Calculated properties

formula & symmetry & theory & result & lab value \\
\hline
Fr2NaMoCl6 & Fm-3m & r2SCAN+U+rVV10 & electron effective mass 1.10 m_e & - \\
Hf3S4 & Cmmm & r2SCAN & mean Bader basin volume (Hf) 13.0 Å³; mean Bader basin volume (S) 23.3 Å³ & - \\
CuCr(NH$_3$)$_4$O$_4$ & C2/c & r2SCAN+U+rVV10 & volume 8.2 Å³/atom & - \\
Ni$_{14}$GaSn & P4/mmm & r2SCAN & resistivity times mean free path along worst axis 11.9 ×10⁻¹⁶ Ω m²; spin polarisation of current 49 % & - \\
CaY$_2$Se$_4$ & P2/m & r2SCAN+rVV10 & energy above hull 17 meV/atom; cohesive energy 5.32 eV/atom; density 4.53 g/cm³ & CaY2Se4 (Yb3Se4 type): density = 4.47 g/cm³ (X-ray) \\
Li2BaGeSe3S & Cm & r2SCAN+rVV10 shifted to the HSE06 gap & refractive index at long wavelengths 2.28; electronic permittivity 5.18; refractive index at 589 nm 2.39; birefringence at long wavelengths 0.046; birefringence at 589 nm 0.061; onset of direct absorption at 1 per μm 3.54 eV & - \\
TiMnSi$_2$ & Pbam & r2SCAN & formation energy -0.58 eV/atom & - \\
PaNiAs & P$\bar{6}$m2 & r2SCAN & electrons per atom (filled shells, Pa 6d) 3.3; band centre from the Fermi level (filled shells, Pa 6d) -2.95 eV; electrons per atom (filled shells, Pa 5f) 1.6; band centre from the Fermi level (filled shells, Pa 5f) -1.37 eV; electrons per atom (filled shells, Ni 3d) 8.7; band centre from the Fermi level (filled shells, Ni 3d) -2.56 eV & - \\
Li$_6$H$_5$F & C2/m & r2SCAN & electrons per atom (filled shells, H 1s) 1.6; band centre from the valence band top (filled shells, H 1s) -1.78 eV; electrons per atom (filled shells, F 2p) 5.8; band centre from the valence band top (filled shells, F 2p) -5.36 eV & - \\
NaBiNiO$_4$ & Imma & r2SCAN+U & sizes of spin moments (with spin-orbit coupling, Ni) 1.70 μB & - \\
Sc$_2$Au$_4$ZnIn & R$\bar{3}$m & r2SCAN & unscreened plasma energy of free electrons 5.35 eV; lowest plasmon 11.47 eV; plasmonic quality −ε1/ε2 at 633 nm 0.77; sunlight absorbed by an opaque piece 32 %; daylight through a 10 nm film 39 %; width of hyperbolic range 0.00 eV & - \\
Rh$_3$In$_2$Sn$_2$ & R$\bar{3}$m & r2SCAN & colour CIELAB (L*) 75; colour CIELAB (a*) 5; colour CIELAB (b*) 3; colour CIELAB (C*) 6 & - \\
CrPd & Pnma & r2SCAN & mean Bader basin volume (Cr) 11.6 Å³; mean Bader basin volume (Pd) 18.0 Å³ & - \\
Ta$_3$I$_7$ & Cmce & r2SCAN+rVV10 & electron mass within layers 3.3 m_e; electron density of states mass 6.0 m_e; effective density of conduction states at 300 K 3.7e+20 per cm³; distance to the next conduction band 0.00 eV; hole mass 3.6 m_e; hole mass within layers 3.7 m_e & - \\
Na$_2$MnCr$_2$Se$_6$ & C2/m & r2SCAN & volume 22.2 Å³/atom & - \\
CdIrCl6 & C2 & HSE06 & calculated band gap 0.65 eV & - \\
WMo$_2$Se$_6$ & P3m1 & r2SCAN+rVV10 & mean Bader charge (W) 1.17 e; mean Bader charge (Mo) 1.06 e; mean Bader charge (Se) -0.55 e & - \\
ZrTaCo & Fddd & r2SCAN & reflectance (450 nm) 54 %; reflectance (550 nm) 56 %; reflectance (633 nm) 61 %; reflectance (650 nm) 62 % & - \\
Sr$_3$Ce$_3$NpN$_8$ & R$\bar{3}$m & r2SCAN & sizes of spin moments (with spin-orbit coupling, Np) 0.98 μB & - \\
MgMn$_2$Au$_4$Al & P4/mmm & r2SCAN & shear modulus 33.6 GPa; Young's modulus 92.1 GPa; Poisson ratio 0.37; density 11.9 g/cm³; hydrostatic bulk modulus 117 GPa; universal anisotropy index 4.2 & - \\
NiPdPtSn & P4/nmm & r2SCAN & nearest neighbours (Ni–Pt) 2.61 Å; nearest neighbours (Ni–Sn) 2.68 Å; nearest neighbours (Pd–Sn) 2.80 Å & - \\
LaSbO & I4/mmm & r2SCAN & absorption of a small sphere in water (400 to 700 nm) 33 μm²/μm³; absorption of a small sphere in water (700 to 1350 nm) 1.7 μm²/μm³ & - \\
CsHgNbCl6 & P312 & r2SCAN+rVV10 & nearest neighbours (Nb–Cl) 2.37 Å; nearest neighbours (Hg–Cl) 3.29 Å; nearest neighbours (Cs–Cl) 3.43 Å & - \\
FrCoBr$_3$ & P6$_3$/mmc & HSE06 & calculated band gap 3.83 eV & - \\